DFT results

TlMgVO4 (R3) was studied in an optimally tuned hybrid (PBE-based), where its tuned share of exact exchange at short range equals 21.6 % and its spread of the Wannier function that it's tuned on equals 1.13 Å². Within DFT (r2SCAN), LiIrB (lithium iridium boride) (P6$_{3}$/mmc) is found to have a bulk modulus of 97 GPa. MnTc$_{2}$O$_{4}$ (manganese technetium oxide) (Fd$\bar{3}$m) was studied in r²SCAN+U, where its energy of formation equals -1.53 eV/atom. Within hybrid DFT (HSE06), TlSn$_{2}$Cl$_{5}$ (thallium tin chloride) (I4/mcm) is found to have a theoretical least direct gap of 3.83 eV. CrV$_{2}$O$_{6}$ (chromium vanadium oxide) (Pc) was studied in r²SCAN+U, where its net moment equals 0.44 μB/atom. AgMnO$_{3}$ (silver manganese oxide) (P$\bar{1}$) was studied in r²SCAN+U, where its energy of formation equals -1.15 eV/atom. Within DFT (r2SCAN), KPmF4 (P4/mmm) is found to have a density of 4.47 g/cm³ and an energy above competing phases of 32 meV/atom. K$_{2}$TiS$_{3}$ (potassium titanium sulfide) (C2/c) was studied in r²SCAN+rVV10, where its energy of formation equals -1.60 eV/atom.